Relaxed structures from a DFT study of K on Zn's site in Zn4SeS3 (P-43m)

They can include metastable forms and reference structures, such as a clean host or a free molecule. Learned potentials proposed many of the starting structures, and made any amorphous part.

A periodic cell (KS18Se6Zn23, charge -1), relaxed in r2SCAN:
48
Lattice="-5.4591 -5.4591 5.4591 -5.4591 5.4591 5.4591 -5.4591 0 -10.9182" pbc="T T T"
Zn -6.928 1.407 -6.853
S -7.946 -2.425 -5.775
Se -5.403 0.051 -5.52
S -8.233 2.713 -5.433
Zn -6.812 -1.324 -4.118
Zn -9.523 1.381 -4.066
K -9.307 -3.946 -3.876
S -2.738 -0.036 -2.773
S -10.89 2.716 -2.779
S -5.505 -2.715 -2.72
S -8.198 -0.017 -2.737
S -5.387 2.638 -2.741
S -11.219 -2.448 -2.498
Zn -4.063 -1.408 -1.417
Zn -9.584 -1.33 -1.355
Zn -12.288 1.417 -1.45
Zn -6.866 1.388 -1.414
Zn -9.52 3.946 -1.343
S -8.183 -2.709 -0.04
Se -5.458 -0.008 -0.02
Se -10.961 0.051 0.071
S -8.194 2.628 0.072
Zn -4.049 1.424 1.331
Zn -9.458 -4.075 1.354
Zn -12.269 -1.506 1.4
Zn -6.881 -1.384 1.378
Zn -6.857 4.014 1.394
Zn -9.55 1.388 1.478
S -2.729 0.054 2.635
S -5.505 -2.698 2.72
S -8.201 -0.019 2.747
S -5.456 2.676 2.697
S -13.342 -0.37 3.045
Zn -6.875 -4.093 4.03
Zn -9.539 -1.42 4.05
Zn -4.067 -1.317 3.958
Zn -4.088 4.033 4.042
Zn -12.268 1.351 4.117
Zn -6.865 1.396 4.062
Se -5.561 5.359 5.347
S -8.179 -2.716 5.42
Se -5.472 -0.01 5.449
S -8.234 2.696 5.448
Se -10.869 -0.027 5.525
Zn -6.873 4.037 6.821
Zn -6.951 -1.326 6.857
Zn -9.547 1.432 6.903
S -8.248 0.056 8.215

A periodic cell (KS18Se6Zn23, charge +1), relaxed in r2SCAN:
48
Lattice="-5.4591 -5.4591 5.4591 -5.4591 5.4591 5.4591 -5.4591 0 -10.9182" pbc="T T T"
Zn -9.251 3.787 -7.123
Zn -9.603 -1.594 -6.766
Zn -7.113 1.088 -6.848
S -8.003 -2.706 -5.613
Se -5.321 0.057 -5.611
S -8.185 2.65 -5.491
Se -11.123 -4.815 -4.807
Zn -6.662 -1.391 -4.277
Zn -9.565 1.346 -4.081
S -11.732 -3.27 -3.277
K -9.011 -2.965 -2.972
S -8.056 0.031 -2.83
S -10.864 2.769 -2.838
S -13.644 0.012 -2.723
S -2.711 -0.047 -2.715
Zn -12.204 1.452 -1.505
Zn -9.401 4.01 -1.491
Zn -4.062 -1.427 -1.403
Zn -6.772 1.459 -1.438
Zn -8.876 -0.854 -0.889
Se -10.886 -0.016 -0.067
S -8.04 -2.771 0.007
Se -5.509 -0.054 -0.026
S -8.154 2.691 -0.007
Zn -12.268 -1.47 1.329
Zn -9.436 -4.077 1.377
Zn -9.516 1.418 1.399
Zn -4.156 1.369 1.371
Zn -6.861 4.051 1.382
Zn -6.779 -1.446 1.503
Zn -1.485 -1.321 1.471
S -10.877 -2.775 2.612
S -13.462 -0.168 2.727
S -3.039 -0.166 2.74
S -8.167 0.02 2.704
S -10.908 2.726 2.704
S -5.517 -2.863 2.801
S -5.499 2.726 2.764
Zn -9.63 -1.327 3.889
Zn -12.166 1.23 4.023
Zn -6.857 1.366 4.116
Zn -6.993 -4.069 4.155
S -8.487 -2.723 5.289
Se -5.508 -0.097 5.498
Se -10.849 -0.029 5.511
S -8.157 2.753 5.476
Zn -7.188 -1.376 6.619
Zn -9.513 1.44 6.87

A periodic cell (KS18Se6Zn23, charge +3), relaxed in r2SCAN:
48
Lattice="-5.4591 -5.4591 5.4591 -5.4591 5.4591 5.4591 -5.4591 0 -10.9182" pbc="T T T"
Zn -6.931 -1.408 -9.397
Zn -7.128 1.103 -6.822
S -8.01 -2.691 -5.632
Se -5.338 0.056 -5.614
S -8.194 2.67 -5.489
Se -11.114 -4.8 -4.756
Zn -6.677 -1.371 -4.236
Zn -9.548 1.342 -4.079
S -11.744 -3.294 -3.307
K -9.022 -2.931 -2.952
S -8.049 0.033 -2.821
S -10.848 2.748 -2.809
S -2.703 -0.051 -2.718
Zn -12.219 1.415 -1.51
Zn -9.41 3.996 -1.459
Zn -4.045 -1.424 -1.4
Zn -6.763 1.458 -1.434
Zn -8.879 -0.832 -0.873
Se -10.902 -0.012 -0.062
S -8.064 -2.769 0.013
Se -5.509 -0.074 -0.034
S -8.157 2.673 -0.014
Zn -12.252 -1.487 1.325
Zn -9.449 -4.08 1.39
Zn -9.516 1.421 1.408
Zn -4.192 1.36 1.371
Zn -6.883 4.031 1.374
Zn -6.798 -1.435 1.501
S -10.861 -2.769 2.646
S -3.011 -0.168 2.716
S -8.172 0.018 2.708
S -10.91 2.735 2.696
S -5.507 2.725 2.748
S -5.503 -2.859 2.767
S -13.452 -0.185 2.751
Zn -3.807 3.787 3.781
Zn -9.598 -1.332 3.927
Zn -12.17 1.31 4.044
Zn -6.984 -4.03 4.081
Zn -4.148 -1.588 4.108
Zn -6.859 1.365 4.101
S -8.458 -2.746 5.323
Se -5.472 -0.089 5.468
Se -10.886 -0.044 5.491
S -8.137 2.752 5.473
Zn -7.158 -1.328 6.591
Zn -9.522 1.434 6.825
S -8.195 0.002 8.165

A periodic cell (KS18Se6Zn23, charge +3, atomic moments summing to 1.4 μB), relaxed in r2SCAN:
48
Lattice="-5.4591 -5.4591 5.4591 -5.4591 5.4591 5.4591 -5.4591 0 -10.9182" pbc="T T T"
Zn -6.949 -1.399 -9.414
Zn -7.123 1.104 -6.808
S -7.953 -2.655 -5.662
Se -5.343 0.037 -5.604
S -8.203 2.672 -5.491
Se -10.94 -0.087 -5.434
Se -11.126 -4.796 -4.781
Zn -6.65 -1.364 -4.175
Zn -9.553 1.344 -4.078
S -11.758 -3.306 -3.312
K -9.035 -2.937 -2.959
S -8.062 0.032 -2.821
S -10.861 2.755 -2.818
S -2.701 -0.053 -2.713
Zn -12.202 1.382 -1.531
Zn -9.425 3.99 -1.467
Zn -4.043 -1.42 -1.388
Zn -6.764 1.45 -1.43
Zn -8.872 -0.834 -0.869
Se -10.892 -0.015 -0.059
S -8.073 -2.775 0.02
Se -5.509 -0.067 -0.03
S -8.155 2.686 -0.021
Zn -12.238 -1.499 1.302
Zn -9.443 -4.089 1.406
Zn -9.51 1.418 1.402
Zn -4.187 1.358 1.367
Zn -6.874 4.034 1.38
Zn -6.792 -1.429 1.501
S -10.878 -2.777 2.629
S -3.003 -0.163 2.735
S -8.173 0.017 2.703
S -10.888 2.728 2.714
S -5.501 -2.859 2.767
S -13.408 -0.197 2.776
S -5.507 2.717 2.75
Zn -3.816 3.788 3.78
Zn -9.609 -1.341 3.898
Zn -7.002 -4.013 4.074
Zn -4.168 -1.579 4.116
Zn -12.16 1.328 4.065
Zn -6.859 1.359 4.101
S -8.468 -2.733 5.311
Se -10.879 -0.049 5.485
S -8.141 2.748 5.468
Zn -7.173 -1.327 6.585
Zn -9.525 1.44 6.82
S -8.209 0.007 8.166

A periodic cell (KS18Se6Zn23, atomic moments summing to 0.7 μB), relaxed in r2SCAN:
48
Lattice="-5.4591 -5.4591 5.4591 -5.4591 5.4591 5.4591 -5.4591 0 -10.9182" pbc="T T T"
Zn -6.936 1.419 -6.856
S -7.996 -2.451 -5.747
Se -5.405 0.052 -5.529
S -8.236 2.738 -5.426
Zn -6.822 -1.318 -4.125
Zn -9.525 1.38 -4.064
K -9.19 -3.957 -3.689
S -2.715 -0.024 -2.759
S -10.89 2.736 -2.777
S -5.493 -2.697 -2.728
S -8.197 -0.009 -2.736
S -5.38 2.628 -2.734
S -11.227 -2.43 -2.506
Zn -12.311 1.43 -1.458
Zn -4.05 -1.383 -1.412
Zn -9.582 -1.311 -1.353
Zn -6.857 1.378 -1.404
Zn -6.76 -4.038 -1.304
Zn -9.522 3.931 -1.323
S -8.192 -2.701 -0.038
Se -5.452 -0.005 -0.01
Se -0.034 -0.005 -0.043
Se -10.978 0.062 0.065
S -8.181 2.628 0.077
Zn -4.053 1.436 1.347
Zn -9.446 -4.086 1.364
Zn -12.239 -1.526 1.392
Zn -6.882 -1.367 1.383
Zn -6.853 4.015 1.413
Zn -9.543 1.388 1.482
S -2.724 0.06 2.643
S -5.509 -2.69 2.714
S -5.451 2.696 2.718
S -8.202 -0.01 2.75
S -13.22 -0.429 3.155
Zn -4.081 -1.309 3.95
Zn -6.856 -4.082 4.048
Zn -9.523 -1.429 4.044
Zn -6.867 1.406 4.061
Zn -4.114 4.072 4.063
S -8.181 -2.714 5.427
Se -5.473 0.004 5.446
S -8.212 2.728 5.443
Se -10.861 -0.036 5.522
Zn -6.965 -1.307 6.84
Zn -6.852 4.077 6.805
Zn -9.535 1.475 6.89
S -8.266 0.069 8.203

A periodic cell (KS18Se6Zn23, charge +2, atomic moments summing to 0.7 μB), relaxed in r2SCAN:
48
Lattice="-5.4591 -5.4591 5.4591 -5.4591 5.4591 5.4591 -5.4591 0 -10.9182" pbc="T T T"
Zn -6.943 -1.387 -9.395
Zn -9.587 -1.579 -6.786
Zn -7.11 1.092 -6.811
S -8.017 -2.715 -5.612
Se -5.323 0.054 -5.6
S -8.185 2.663 -5.486
Se -10.93 -0.082 -5.435
Se -11.13 -4.791 -4.774
Zn -6.669 -1.384 -4.254
Zn -9.543 1.344 -4.063
S -11.739 -3.292 -3.301
K -9.023 -2.912 -2.936
S -8.038 0.04 -2.818
S -10.849 2.761 -2.813
S -13.639 0.006 -2.733
S -2.705 -0.04 -2.711
Zn -12.205 1.433 -1.498
Zn -9.395 4.002 -1.459
Zn -4.056 -1.425 -1.4
Zn -6.759 1.47 -1.43
Zn -8.868 -0.821 -0.869
Se -10.89 -0.011 -0.057
S -8.052 -2.759 0.015
Se -5.507 -0.06 -0.03
S -8.148 2.686 0
Zn -12.263 -1.466 1.334
Zn -9.444 -4.066 1.384
Zn -9.515 1.421 1.409
Zn -4.181 1.367 1.365
Zn -6.865 4.05 1.384
Zn -6.785 -1.433 1.503
S -10.87 -2.759 2.629
S -13.493 -0.162 2.719
S -3.012 -0.148 2.73
S -8.166 0.02 2.713
S -10.911 2.731 2.704
S -5.495 -2.846 2.784
S -5.497 2.726 2.76
Zn -3.793 3.785 3.788
Zn -9.618 -1.322 3.911
Zn -12.182 1.268 4.026
Zn -6.995 -4.009 4.088
Zn -6.852 1.365 4.111
S -8.466 -2.723 5.313
Se -10.868 -0.022 5.503
S -8.141 2.757 5.475
Zn -7.161 -1.327 6.59
Zn -9.508 1.437 6.853

A periodic cell (KS18Se6Zn23, charge +2, atomic moments summing to 2.1 μB), relaxed in r2SCAN:
48
Lattice="-5.4591 -5.4591 5.4591 -5.4591 5.4591 5.4591 -5.4591 0 -10.9182" pbc="T T T"
Zn -6.929 1.443 -6.809
S -7.903 -2.399 -5.736
Se -10.912 0.007 -5.452
Se -5.421 0.041 -5.508
S -8.214 2.766 -5.394
Zn -9.509 1.384 -4.059
K -9.448 -4.126 -4.029
Zn -6.802 -1.326 -4.013
S -2.733 -0.028 -2.765
S -10.851 2.766 -2.772
S -5.455 -2.712 -2.719
S -8.179 0.013 -2.718
S -5.389 2.655 -2.706
S -11.17 -2.429 -2.466
Zn -12.248 1.445 -1.47
Zn -4.037 -1.391 -1.395
Zn -6.838 1.389 -1.385
Zn -6.788 -3.981 -1.311
Zn -9.491 -1.323 -1.343
Zn -9.486 3.969 -1.314
S -8.189 -2.7 0.009
Se -5.449 -0.019 0
Se -10.963 0.051 0.046
S -8.171 2.644 0.066
Zn -4.054 1.418 1.341
Zn -9.472 -4.064 1.397
Zn -12.228 -1.483 1.442
Zn -6.872 -1.353 1.415
Zn -1.458 -1.442 1.438
Zn -6.858 4.011 1.415
Zn -9.51 1.381 1.47
S -5.47 -2.681 2.732
S -2.706 0.076 2.684
S -5.449 2.683 2.714
S -8.193 -0.005 2.763
S -13.289 -0.296 3.097
Zn -6.928 -3.969 3.986
Zn -4.074 -1.3 3.982
Zn -9.519 -1.403 4.062
Zn -6.862 1.397 4.073
Se -5.764 5.195 5.145
S -8.176 -2.697 5.463
Se -10.895 -0.035 5.512
S -8.22 2.699 5.46
Zn -6.924 -1.309 6.855
Zn -9.562 1.443 6.884
S -8.229 0.081 8.212
Zn -9.469 -1.446 9.467

A periodic cell (KS18Se6Zn23, charge -1), relaxed in r2SCAN:
48
Lattice="-5.4591 -5.4591 5.4591 -5.4591 5.4591 5.4591 -5.4591 0 -10.9182" pbc="T T T"
Zn -6.937 1.404 -6.845
S -7.939 -2.412 -5.801
Se -5.384 0.058 -5.516
S -8.238 2.713 -5.424
Zn -6.802 -1.312 -4.135
Zn -9.525 1.375 -4.063
K -9.179 -3.807 -3.738
S -10.882 2.719 -2.781
S -5.507 -2.707 -2.713
S -8.197 -0.024 -2.732
S -2.714 -0.033 -2.747
S -5.381 2.632 -2.739
S -11.25 -2.437 -2.485
Zn -12.288 1.418 -1.459
Zn -4.064 -1.396 -1.406
Zn -6.865 1.386 -1.409
Zn -9.604 -1.321 -1.345
Zn -9.516 3.94 -1.341
S -8.182 -2.71 -0.046
Se -5.459 0 -0.008
Se -10.964 0.062 0.081
S -8.187 2.63 0.084
Zn -9.435 -4.077 1.37
Zn -12.263 -1.517 1.396
Zn -6.887 -1.379 1.378
Zn -4.054 1.441 1.351
Zn -6.849 4.019 1.403
Zn -9.546 1.396 1.49
S -2.731 0.06 2.637
S -5.512 -2.696 2.716
S -5.45 2.702 2.727
S -8.2 -0.014 2.755
S -13.322 -0.395 3.056
Zn -4.08 -1.313 3.949
Zn -9.537 -1.423 4.049
Zn -6.843 -4.102 4.066
Zn -12.251 1.333 4.133
Zn -6.864 1.405 4.068
Zn -4.098 4.074 4.083
Se -5.463 -5.454 5.448
S -8.186 -2.718 5.423
Se -5.48 -0.01 5.446
Se -10.849 -0.025 5.538
S -8.208 2.729 5.453
Zn -6.834 4.08 6.813
Zn -6.967 -1.322 6.851
Zn -9.53 1.46 6.903
S -8.253 0.065 8.213

A periodic cell (KS18Se6Zn23, atomic moments summing to 0.7 μB), relaxed in r2SCAN:
48
Lattice="-5.4591 -5.4591 5.4591 -5.4591 5.4591 5.4591 -5.4591 0 -10.9182" pbc="T T T"
Zn -6.96 1.408 -6.84
S -8.07 -2.553 -5.673
Se -5.403 0.041 -5.554
S -8.256 2.732 -5.42
Zn -6.826 -1.356 -4.172
Zn -9.542 1.367 -4.055
K -9.365 -3.96 -3.565
S -8.176 -0.021 -2.757
S -2.7 -0.035 -2.786
S -5.358 2.624 -2.766
S -10.904 2.721 -2.772
S -5.484 -2.697 -2.74
S -11.299 -2.34 -2.428
Zn -4.035 -1.387 -1.429
Zn -12.327 1.427 -1.442
Zn -6.831 1.372 -1.436
Zn -9.53 -1.289 -1.344
Zn -9.513 3.922 -1.346
S -8.167 -2.718 -0.066
Se -5.446 -0.017 -0.032
S -8.17 2.616 0.045
Se -10.959 0.067 0.058
Zn -9.436 -4.106 1.334
Zn -4.049 1.413 1.341
Zn -12.228 -1.528 1.363
Zn -6.867 -1.375 1.369
Zn -6.839 4.002 1.382
Zn -9.528 1.396 1.475
S -5.503 -2.693 2.704
S -8.194 -0.018 2.737
S -2.721 0.041 2.654
S -5.441 2.689 2.703
S -13.243 -0.418 3.085
Zn -6.839 -4.098 4.03
Zn -9.508 -1.442 4.037
Zn -4.058 -1.347 3.973
Zn -4.112 4.075 4.048
Zn -12.2 1.387 4.116
Zn -6.857 1.399 4.051
S -8.169 -2.734 5.425
Se -5.465 -0.005 5.435
S -8.206 2.719 5.426
Se -5.497 5.435 5.406
Se -10.842 -0.043 5.508
Zn -6.98 -1.286 6.812
Zn -6.85 4.064 6.794
Zn -9.54 1.479 6.87
S -8.276 0.079 8.19

A periodic cell (KS36Se12Zn47, charge -1), relaxed in r2SCAN:
96
Lattice="5.4591 10.9182 5.4591 5.4591 5.4591 -10.9182 -5.4591 10.9182 -5.4591" pbc="T T T"
S 3.025 16.027 -13.348
Zn 1.397 14.889 -12.265
Zn 4.115 17.727 -12.26
Se -0.001 16.396 -10.963
S 2.722 19.119 -10.952
S 2.718 8.215 -10.932
Se -0.002 10.935 -10.927
S 2.751 13.586 -10.868
Se 5.45 21.854 -10.922
Zn 1.391 17.79 -9.552
Zn 3.97 9.6 -9.506
Zn 1.402 12.315 -9.516
Zn 6.856 12.309 -9.519
Zn -1.379 15.012 -9.535
Zn 4.06 14.968 -9.528
Zn 6.885 17.792 -9.49
Zn 4.042 20.442 -9.539
Zn 6.857 23.254 -9.518
S 0.054 13.686 -8.259
S -0.003 8.209 -8.183
S -2.734 10.926 -8.194
S 8.177 10.9 -8.197
S 5.461 13.646 -8.18
S 2.737 16.399 -8.217
S 5.453 19.128 -8.205
S 2.724 21.851 -8.194
S 5.439 24.566 -8.193
S 2.67 10.986 -8.145
S 5.131 8.475 -7.926
Zn -1.346 12.354 -6.945
Zn 1.407 14.994 -6.883
Zn 6.859 14.989 -6.862
Zn 4.057 17.791 -6.883
Zn 6.848 20.448 -6.872
Zn 1.398 20.458 -6.862
Zn 4.049 23.25 -6.863
Zn 3.968 6.885 -6.815
Zn 1.381 9.554 -6.837
Zn 6.789 9.593 -6.804
Zn 4.045 12.347 -6.835
Zn 9.541 17.768 -6.832
S -2.467 13.947 -5.797
S 2.73 2.75 -5.457
Se -0.045 10.939 -5.454
S 8.163 13.635 -5.463
Se 10.879 16.337 -5.495
Se 5.457 16.4 -5.466
Se 0.072 16.456 -5.492
S 2.756 19.143 -5.475
S 2.659 8.224 -5.411
Se 5.427 10.993 -5.383
S 2.711 13.679 -5.443
Zn 1.392 6.858 -4.068
Zn -1.349 9.43 -4.059
Zn 4.031 9.53 -4.054
Zn 1.368 12.331 -4.059
Zn 4.058 15.002 -4.058
Zn 9.512 14.986 -4.098
Zn -1.348 15.055 -4.13
Zn 1.433 17.822 -4.078
Zn 6.863 17.806 -4.063
Zn 4.069 20.467 -4.055
Zn 6.841 12.361 -4.023
K -3.791 12.553 -3.803
S 2.76 5.526 -2.799
S -0.007 19.095 -2.755
S -2.732 5.474 -2.731
S 0.049 8.127 -2.708
S 5.469 8.217 -2.747
S 2.703 10.938 -2.719
S -0.038 13.662 -2.737
S 5.441 13.682 -2.701
S 2.716 16.389 -2.737
S 8.173 16.384 -2.738
Zn 1.398 4.134 -1.503
Zn -1.384 6.853 -1.383
Zn 4.07 6.88 -1.421
Zn 1.389 9.509 -1.398
Zn 4.038 12.332 -1.396
Zn 1.372 14.985 -1.414
Zn 6.859 15.006 -1.389
Zn -1.42 17.778 -1.419
Zn 4.042 17.787 -1.414
Zn 1.357 20.447 -1.404
Se 0.003 5.439 0.002
S 2.734 8.183 0.001
Se 5.452 10.937 0.001
S 2.709 13.668 -0.006
Se 5.441 16.392 -0.006
S 2.721 19.107 -0.017
Se 0.066 10.911 0.068
Zn 4.05 9.525 1.397
Zn 6.859 12.338 1.411
Zn 4.042 14.987 1.388
S 2.736 10.929 2.737
S 5.438 13.667 2.714

A periodic cell (KS36Se12Zn47, charge +1), relaxed in r2SCAN:
96
Lattice="5.4591 10.9182 5.4591 5.4591 5.4591 -10.9182 -5.4591 10.9182 -5.4591" pbc="T T T"
K 1.98 18.832 -13.928
Zn 1.448 14.908 -12.313
Zn 1.947 20.965 -11.807
Se 0 16.37 -10.989
Se -0.046 10.985 -10.921
S 2.773 13.588 -10.904
S 2.82 19.06 -10.916
Se 5.467 21.834 -10.907
Se 5.27 6.08 -10.275
Zn 3.791 9.529 -9.753
Zn 1.365 17.773 -9.554
Zn 1.439 12.299 -9.528
Zn 6.845 12.28 -9.518
Zn 4.069 14.946 -9.535
Zn -1.356 14.98 -9.53
Zn 4.085 20.437 -9.481
Zn 6.815 23.259 -9.48
Zn 6.927 17.77 -9.444
S 4.704 7.628 -8.725
S 2.737 16.381 -8.253
S 2.732 10.875 -8.199
S -2.714 10.97 -8.175
S 5.479 13.623 -8.192
S 0.073 13.655 -8.243
S 0.029 19.109 -8.193
S 5.423 19.077 -8.216
S 2.721 21.854 -8.2
S 8.152 21.86 -8.182
S 5.411 24.606 -8.194
S 8.244 16.363 -8.107
Zn 6.702 20.527 -6.954
Zn 1.386 9.492 -6.876
Zn 4.053 12.321 -6.907
Zn -1.298 12.354 -6.885
Zn 1.452 14.967 -6.905
Zn 6.846 14.965 -6.854
Zn 4.022 17.771 -6.879
Zn 1.407 20.46 -6.855
Zn 4.01 23.291 -6.856
Zn 3.78 6.604 -6.835
Zn 9.435 17.85 -6.759
S -2.544 13.769 -5.644
S 7.895 19.129 -5.595
S 2.728 8.165 -5.492
Se 0.007 10.884 -5.476
S 2.721 13.607 -5.481
Se 5.386 16.334 -5.493
Se 0.141 16.475 -5.515
S 2.754 19.147 -5.461
S 2.689 2.726 -5.408
S -2.72 8.183 -5.405
Se 5.439 10.93 -5.448
S 8.211 13.68 -5.439
Zn -1.183 14.989 -4.243
Zn 1.42 6.83 -4.076
Zn 4.064 9.45 -4.052
Zn 1.397 12.271 -4.078
Zn 4.018 14.953 -4.064
Zn 6.73 17.75 -4.076
Zn 4.076 20.473 -4.066
Zn -1.315 9.476 -4.015
Zn 6.836 12.369 -4.02
Zn 9.417 15.065 -3.971
Zn 1.466 17.828 -4.034
S 2.773 5.477 -2.776
S 2.713 10.85 -2.753
S -2.588 16.423 -2.756
S -0.039 2.723 -2.673
S 0.057 8.111 -2.716
S 0.007 13.611 -2.738
S 5.354 13.586 -2.717
S 7.874 16.217 -2.689
S 2.713 16.364 -2.712
S 5.404 19.103 -2.714
S 0.041 19.182 -2.692
S -2.578 10.718 -2.618
Zn 1.697 20.264 -1.57
Zn 1.466 4.064 -1.445
Zn -1.367 6.819 -1.395
Zn 4.072 6.849 -1.427
Zn 1.432 9.436 -1.396
Zn -1.224 12.097 -1.381
Zn 3.984 12.246 -1.394
Zn 1.385 14.944 -1.39
Zn 4.052 17.733 -1.377
Zn -1.321 17.853 -1.361
Zn 6.679 14.844 -1.292
Se 0.012 5.381 0.012
S 2.767 8.14 0.031
Se 5.452 10.92 0.006
S 2.717 13.626 0.015
Se 0.139 10.842 0.093
Se 5.398 16.362 0.068
Zn 4.055 9.542 1.4
Zn 6.804 12.334 1.438
Zn 4.007 14.951 1.451

A periodic cell (KS36Se12Zn47, charge -1), relaxed in r2SCAN:
96
Lattice="5.4591 10.9182 5.4591 5.4591 5.4591 -10.9182 -5.4591 10.9182 -5.4591" pbc="T T T"
S 2.719 21.807 -13.656
S 2.726 10.922 -13.649
S 3.028 16.015 -13.346
Zn 4.072 12.298 -12.303
Zn 1.4 14.88 -12.263
Zn 4.123 17.709 -12.252
Se -0.003 16.383 -10.964
S 2.719 19.109 -10.955
Se 5.455 10.878 -10.919
S 2.754 13.575 -10.864
Se 5.455 21.849 -10.919
Se 5.458 27.288 -10.917
Se 5.535 16.36 -10.838
Zn 1.395 17.772 -9.557
Zn 3.953 9.582 -9.513
Zn 1.399 12.304 -9.519
Zn 6.848 12.284 -9.526
Zn 4.07 14.949 -9.521
Zn -1.377 14.997 -9.534
Zn 6.892 17.79 -9.481
Zn 4.044 20.436 -9.542
Zn 6.86 23.251 -9.513
S 0.053 13.672 -8.258
S -0.003 8.201 -8.183
S 5.468 13.63 -8.175
S 2.738 16.383 -8.217
S 5.45 19.12 -8.203
S 2.722 21.839 -8.195
S 5.44 24.562 -8.193
S 2.664 10.974 -8.148
S 5.117 8.476 -7.92
Zn -1.354 12.337 -6.949
Zn 1.4 14.982 -6.884
Zn 6.862 14.985 -6.859
Zn 4.052 17.779 -6.882
Zn 1.389 20.443 -6.868
Zn 6.846 20.441 -6.871
Zn 4.045 23.241 -6.872
Zn 3.968 6.877 -6.81
Zn 1.383 9.54 -6.835
Zn 6.775 9.596 -6.796
Zn 4.039 12.331 -6.838
S -2.461 13.941 -5.803
S 2.731 2.741 -5.458
Se -0.049 10.926 -5.459
S 8.175 13.638 -5.462
Se 5.456 16.392 -5.462
Se 0.081 16.458 -5.49
S 2.755 19.138 -5.475
S 8.171 19.119 -5.476
Se 5.455 21.848 -5.472
S 2.658 8.214 -5.406
Se 5.428 10.998 -5.372
S 2.704 13.664 -5.444
Zn 1.394 6.847 -4.062
Zn -1.348 9.422 -4.057
Zn 4.031 9.523 -4.056
Zn 1.359 12.314 -4.062
Zn 4.052 14.989 -4.063
Zn 9.525 14.997 -4.106
Zn -1.339 15.056 -4.14
Zn 1.439 17.825 -4.065
Zn 6.865 17.794 -4.054
Zn 4.07 20.462 -4.056
Zn 6.854 12.367 -4.017
K -3.745 12.607 -3.749
S 2.762 5.513 -2.8
S 5.468 8.2 -2.755
S 0.049 8.116 -2.705
S 2.698 10.926 -2.719
S -0.04 13.651 -2.737
S 5.441 13.678 -2.7
S 2.719 16.382 -2.734
S 8.177 16.376 -2.733
S -0.008 19.097 -2.745
S 2.723 21.834 -2.737
Zn 1.4 4.123 -1.505
Zn 4.07 6.866 -1.425
Zn 1.389 9.494 -1.39
Zn 4.034 12.319 -1.402
Zn 1.373 14.977 -1.412
Zn 6.861 15.002 -1.387
Zn -1.419 17.771 -1.418
Zn 4.041 17.782 -1.41
Zn 1.348 20.453 -1.392
S 2.734 8.167 0.005
Se 5.453 10.929 -0.001
S 2.712 13.661 -0.006
Se 5.443 16.388 -0.004
S 2.72 19.104 -0.015
Zn 4.048 9.518 1.396
Zn 6.862 12.331 1.41
Zn 4.045 14.981 1.388
S 2.747 10.925 2.747
S 5.44 13.66 2.713
Zn 4.096 12.301 4.096

A periodic cell (KS18Se6Zn23, charge +1), relaxed in HSE06 with forces of up to 0.14 eV/Å left:
48
Lattice="-5.4591 -5.4591 5.4591 -5.4591 5.4591 5.4591 -5.4591 0 -10.9182" pbc="T T T"
Zn -9.257 3.8 -7.113
Zn -9.597 -1.599 -6.772
Zn -7.11 1.1 -6.848
S -8.01 -2.711 -5.594
Se -5.314 0.068 -5.62
S -8.195 2.651 -5.48
Se -11.12 -4.817 -4.802
Zn -6.653 -1.383 -4.286
Zn -9.562 1.343 -4.065
S -11.719 -3.287 -3.295
K -9.017 -2.978 -2.98
S -8.049 0.016 -2.831
S -10.864 2.78 -2.833
S -13.64 0.02 -2.724
S -2.714 -0.05 -2.711
Zn -12.205 1.458 -1.497
Zn -6.768 1.462 -1.453
Zn -9.395 4.019 -1.491
Zn -4.067 -1.435 -1.404
Zn -8.883 -0.855 -0.888
Se -10.892 -0.003 -0.058
S -8.038 -2.779 -0.003
Se -5.513 -0.054 -0.033
S -8.155 2.683 -0.016
Zn -12.272 -1.463 1.325
Zn -9.431 -4.082 1.374
Zn -9.519 1.422 1.397
Zn -4.167 1.369 1.375
Zn -6.87 4.05 1.377
Zn -6.779 -1.45 1.496
Zn -1.485 -1.319 1.471
S -10.87 -2.772 2.604
S -3.032 -0.154 2.736
S -13.475 -0.146 2.713
S -8.17 0.012 2.695
S -10.919 2.725 2.697
S -5.529 -2.866 2.804
S -5.511 2.729 2.772
Zn -9.623 -1.334 3.898
Zn -12.159 1.223 4.026
Zn -6.867 1.357 4.116
Zn -6.995 -4.078 4.162
S -8.481 -2.734 5.305
Se -5.494 -0.095 5.49
Se -10.838 -0.035 5.527
S -8.157 2.755 5.478
Zn -7.179 -1.376 6.619
Zn -9.512 1.45 6.877

A periodic cell (KS18Se6Zn23, charge -1), relaxed in HSE06:
48
Lattice="-5.4591 -5.4591 5.4591 -5.4591 5.4591 5.4591 -5.4591 0 -10.9182" pbc="T T T"
Zn -6.925 1.403 -6.853
S -7.961 -2.439 -5.766
Se -5.397 0.054 -5.518
S -8.236 2.71 -5.434
Zn -6.812 -1.323 -4.124
Zn -9.527 1.371 -4.07
K -9.297 -3.937 -3.864
S -2.735 -0.039 -2.772
S -10.888 2.716 -2.783
S -5.51 -2.715 -2.719
S -8.195 -0.019 -2.734
S -5.388 2.636 -2.74
S -11.206 -2.463 -2.511
Zn -12.289 1.413 -1.45
Zn -4.066 -1.406 -1.416
Zn -9.588 -1.327 -1.353
Zn -6.866 1.386 -1.411
Zn -9.522 3.949 -1.344
S -8.181 -2.708 -0.047
Se -5.461 -0.013 -0.023
Se -10.964 0.053 0.074
S -8.195 2.627 0.073
Zn -4.055 1.421 1.328
Zn -9.454 -4.076 1.352
Zn -12.268 -1.508 1.394
Zn -6.883 -1.38 1.375
Zn -6.854 4.016 1.39
Zn -9.553 1.385 1.481
S -2.732 0.052 2.635
S -5.51 -2.697 2.718
S -5.454 2.68 2.7
S -8.201 -0.02 2.752
S -13.345 -0.364 3.035
Zn -6.872 -4.094 4.036
Zn -4.074 -1.319 3.961
Zn -9.546 -1.418 4.053
Zn -12.264 1.344 4.121
Zn -6.861 1.397 4.063
Zn -4.091 4.041 4.05
S -8.184 -2.715 5.419
Se -5.478 -0.01 5.442
S -8.228 2.703 5.445
Se -5.552 5.373 5.359
Se -10.862 -0.026 5.533
Zn -6.865 4.045 6.818
Zn -6.948 -1.328 6.852
Zn -9.545 1.438 6.902
S -8.25 0.054 8.21
